{"formula": "delta′-niobium nitride", "sg": "P6_3/mmc", "case": "W_Nb, 1 in every 18 substituted", "xc": "BLYP", "density of states within about 0.4 eV of the Fermi level [states/eV per atom]": 0.189}
{"formula": "TiMoN", "sg": "P4/nmm", "case": "neutral v_Ti, 24 atoms per supercell", "xc": "DFT-PBEsol", "density of states within about 0.4 eV of the Fermi level [states/eV per atom]": 0.538}
{"formula": "Mg2Sc6CO", "sg": "Fm-3m", "case": "neutral v_O, 40 atoms per supercell", "xc": "optB88-vdW", "density of states within about 0.4 eV of the Fermi level [states/eV per atom]": 0.989}
{"formula": "beta-diniobium carbide", "xc": "DFT-PBEsol", "density of states within about 0.4 eV of the Fermi level [states/eV per atom]": 0.493}
{"formula": "Mo3VS6Se2", "sg": "Pm", "xc": "DFT (LDA)", "density of states within about 0.4 eV of the Fermi level [states/eV per atom]": 0.325}
{"formula": "MgLaPt", "sg": "P4/nmm", "case": "Ir_Pt, 1 in every 8 substituted", "xc": "DFT-HSE06", "density of states within about 0.4 eV of the Fermi level [states/eV per atom]": 0.514}
{"formula": "Ni9ZnSi2", "sg": "P4/mmm", "case": "neutral v_Zn, 48 atoms per supercell", "xc": "r2SCAN+rVV10", "density of states within about 0.4 eV of the Fermi level [states/eV per atom]": 0.684, "spin polarisation near the Fermi level [%]": -44.35, "net spin moment of the cell [μB]": 10.34, "largest spin moment on one atom [μB]": 0.575}
{"formula": "MgHfAl2", "sg": "P4/mmm", "case": "neutral Mg vacancy, 32-atom cell", "xc": "HSE03", "density of states within about 0.4 eV of the Fermi level [states/eV per atom]": 0.281}
{"formula": "Nb2CrFe3", "sg": "P63/mmc", "case": "Sc substituting for Nb, 1 in 12", "xc": "DFT-r2SCAN", "remark": "doubtful", "density of states within about 0.4 eV of the Fermi level [states/eV per atom]": 0.951, "spin polarisation near the Fermi level [%]": 0.00, "net spin moment of the cell [μB]": 32.34, "largest spin moment on one atom [μB]": 2.499}
{"formula": "PtTe2 (platinum ditelluride)", "sg": "Pnma", "xc": "DFT-r2SCAN", "density of states within about 0.4 eV of the Fermi level [states/eV per atom]": 0.377}
{"formula": "LaWB4", "sg": "Cmmm", "xc": "PBEsol+SOC", "density of states within about 0.4 eV of the Fermi level [states/eV per atom]": 0.148}
{"formula": "Hf3VC2As2", "sg": "P3m1", "case": "neutral Va_Hf (site 1 of 3), 32 atoms per supercell", "xc": "DFT-HSE06", "density of states within about 0.4 eV of the Fermi level [states/eV per atom]": 0.362}
{"formula": "GdAgCu4", "sg": "F-43m", "case": "Au_Cu, 1 in every 16 substituted", "xc": "DFT-HSE06", "density of states within about 0.4 eV of the Fermi level [states/eV per atom]": 0.382, "spin polarisation near the Fermi level [%]": -12.15, "net spin moment of the cell [μB]": 29.83, "largest spin moment on one atom [μB]": 7.163}
{"formula": "Y2Ru3CoSi4", "sg": "P-4m2", "case": "neutral Y_i, 30 atoms per supercell", "xc": "HSE03", "density of states within about 0.4 eV of the Fermi level [states/eV per atom]": 0.315}
{"formula": "Sn2In3AuS8", "sg": "R3m", "xc": "DFT-PBEsol", "density of states within about 0.4 eV of the Fermi level [states/eV per atom]": 0.149}
{"formula": "WPt3", "sg": "I4/mmm", "xc": "LDA (VWN)", "density of states within about 0.4 eV of the Fermi level [states/eV per atom]": 0.678}
{"formula": "Mg5AgZn2", "sg": "Fmmm", "case": "neutral O_i, 32 atoms per supercell", "xc": "DFT-r2SCAN", "density of states within about 0.4 eV of the Fermi level [states/eV per atom]": 0.288}
{"formula": "PdCu3", "sg": "P63/mmc", "xc": "DFT-r2SCAN", "density of states within about 0.4 eV of the Fermi level [states/eV per atom]": 0.322}
{"formula": "Cu2ZnSnSe2Te2", "sg": "Fmm2", "xc": "DFT-PBEsol", "density of states within about 0.4 eV of the Fermi level [states/eV per atom]": 0.186}
{"formula": "ScHf2NiCu2Al3", "sg": "Amm2", "case": "neutral Al_Ni, 36 atoms per supercell", "xc": "DFT-PBEsol", "density of states within about 0.4 eV of the Fermi level [states/eV per atom]": 0.559}
{"formula": "ScRu2CoGa4", "sg": "R-3m", "case": "Fe_Co, 1 in every 4 substituted", "xc": "DFT-r2SCAN", "density of states within about 0.4 eV of the Fermi level [states/eV per atom]": 0.472}
{"formula": "La2RhSi3", "sg": "P6/mmm", "case": "Ge substituting for Si, 1 in 12", "xc": "N12", "density of states within about 0.4 eV of the Fermi level [states/eV per atom]": 0.454}
{"formula": "LaPdGaAl", "sg": "R3m", "case": "Ge_Ga, 1 in every 8 substituted", "xc": "r2SCAN+SOC", "density of states within about 0.4 eV of the Fermi level [states/eV per atom]": 0.595}
{"formula": "Zr4H3F", "sg": "I-42m", "xc": "DFT (LDA)", "density of states within about 0.4 eV of the Fermi level [states/eV per atom]": 0.530}
{"formula": "BaAg2Bi2", "sg": "P-1", "xc": "HISS", "density of states within about 0.4 eV of the Fermi level [states/eV per atom]": 0.244}
{"formula": "Ca2AgIn5", "sg": "I4/mmm", "case": "neutral v_In (next to 4 Ca and 8 In), 32 atoms per supercell", "xc": "DFT (LDA)", "density of states within about 0.4 eV of the Fermi level [states/eV per atom]": 0.516}
{"formula": "La2Au4Ga3Sb", "sg": "P-4m2", "case": "Sn substituting for Sb, 1 in 4", "xc": "DFT-r2SCAN", "density of states within about 0.4 eV of the Fermi level [states/eV per atom]": 0.464}
{"formula": "TaRuSi", "sg": "P2_1/m", "case": "neutral Ru_Si (next to 3 Ru and 6 Ta), 36 atoms per supercell", "xc": "DFT-r2SCAN", "density of states within about 0.4 eV of the Fermi level [states/eV per atom]": 0.595}
{"formula": "LaInAl", "sg": "Pnma", "case": "Tl substituting for In, 25% Tl", "xc": "HISS", "density of states within about 0.4 eV of the Fermi level [states/eV per atom]": 0.533}
{"formula": "NbCrN", "sg": "P4/nmm", "xc": "rSCAN", "density of states within about 0.4 eV of the Fermi level [states/eV per atom]": 0.371}
{"formula": "ScNiAl", "sg": "P31m", "case": "Ge_Al, 1 in every 9 substituted", "xc": "TM", "density of states within about 0.4 eV of the Fermi level [states/eV per atom]": 0.658}
{"formula": "Ca2RhAgN", "sg": "P4/mmm", "case": "Zr_Ca, 1 in every 12 substituted", "xc": "DFT-HSE06", "density of states within about 0.4 eV of the Fermi level [states/eV per atom]": 0.316}